First-principles data

| Compound | Symmetry | System | Functional | Remark | Result |
|---|---|---|---|---|---|
| Ga4Al2N3AsP2 | R3, #146 | - | PBEsol | - | formation energy -0.4 eV/atom |
| pyrochlore Lu2Ru2O7 | - | Mo substituting for Ru, 1 out of 8 | r²SCAN | - | lattice parameter a 10.07 Å; doped-site bond distance d_avg, averaged over the 6 nearest neighbours 1.967 Å; volumetric strain based on volume per atom 0.359 % |
| BaYMn4P4 | P4/mmm, #123 | neutral vacancy on the Mn sublattice, vs. pure elements, 40 atoms/cell | MACE-MPA-0 (machine-learned potential) | - | defect formation energy 1.5 eV |
| EuAu2Ge2 | I4/mmm, #139 | (100) facet, 6.6 Å thick film | r²SCAN | - | magnetic moment per atom 1.4 μB per atom |
| CaY4Rh5 | P4/mmm, #123 | - | N12-SX | - | density of states N(E) averaged over approximately EF ± 0.2 eV 0.228 states/eV per atom |
| In3Te4 | R-3m, #166 | S substituting for Te (3-fold site), 1 out of 16 | OFR2 | - | density of states N(E) averaged over approximately EF ± 0.4 eV 0.241 states/eV per atom |
| Co2Cu5 | I4/mmm, #139 | - | MACE-MPA-0 (machine-learned potential) | - | incompressibility 141 GPa |
| V3CrSe8 | R-3m | P substituting for Se (next to 1 Cr and 2 V), 1 in 16 | r2SCAN+rVV10 | doubtful: the cells may differ in a second way, such as a distortion that only some of them made, so their differences needn't come from the stated change | density of states N(E) averaged over approximately EF ± 0.4 eV 0.439 states/eV per atom; spin polarization around the Fermi energy 61.99 %; total spin moment per cell 9.919 μB; largest local magnetic moment (spin contribution) 2.735 μB |
| Zr4C2SbS | P-6m2, #187 | - | r²SCAN | - | lattice parameter a 3.438 Å; lattice parameter c 13.11 Å |
| Sr3Ga2As4 | C2/m, #12 | - | LDA | - | calculated E_gap 0.0 eV |
| Cu3Au-type Mn3Ge | - | Fe substituting for Mn, 1 out of 24 | r²SCAN | - | substitution energy E_sub 0.0 eV |
| Ni6Co2CuIn6 | R-3, #148 | - | PBEsol | - | mean atomic volume 15 Å³ per atom |
| LiNi2Si | Fm-3m, #225 | (110) facet, 5.8 Å thick film | PBEsol | - | density of states N(E) averaged over approximately EF ± 0.2 eV 0.520 states/eV per atom |
| Mg4TiPt5 | P4/mmm, #123 | (110) facet, 8.3 Å thick film | PBEsol | - | work function φ 4.2 eV |
| Hf6ZrCN6 | R3m, #160 | neutral vacancy on the N sublattice (site 3 of 6), periodic cell with 56 atoms | rev-vdW-DF2 | - | density of states N(E) averaged over approximately EF ± 0.4 eV 0.293 states/eV per atom |
| Ti2Fe3Sb2 | R3m | Bi substituting for Sb (13-fold site), 1 in 8 | WC | doubtful: it includes the strain energy of another functional's geometry | substitution energy E_sub 1.5 eV |
| Ni3Al8 | C2/m, #12 | neutral vacancy on the Ni sublattice (next to 11 Al and 1 Ni), periodic cell with 33 atoms | PBEsol | - | average outward displacement of the defect's nearest neighbors 0.011 Å; maximum host-atom displacement 0.104 Å |
| KCrC4H4O10 | C2/m, #12 | neutral vacancy on the O sublattice (site 3 of 3), periodic cell with 40 atoms | r²SCAN | - | total spin moment per cell 6 μB; largest local magnetic moment (spin contribution) 2.890 μB |
| CsPdCl3 | Ibam, #72 | (110) facet, 8.3 Å thick film | HSE06 | - | ionization potential 6.7 eV |
| Cu2In2Sb | C2/m | (100) surface, 8.6 Å film | PBEsol | - | work function φ 4.0 eV |
| Fe2CoPt2Ni3 | P4mm, #99 | - | PBEsol | - | lattice parameter a 3.688 Å; lattice parameter c 7.044 Å |
| V2CGe MAX phase | - | (11-20) facet, 5.9 Å thick film | r2SCAN+D3(BJ)-ATM | - | E_surf 2.8 J m⁻² |
| Al5P2Sb3 | I-4m2 | (100) surface, 6.2 Å film | SevenNet-l3i5 (machine-learned potential) | - | E_surf 0.6 J m⁻² |
| Ag2VAsO6 | P-1 | P substituting for As, 1 in 4 | r2SCAN+D3(BJ)-ATM | doubtful: it includes the strain energy of another functional's geometry | substitution energy E_sub -3.9 eV |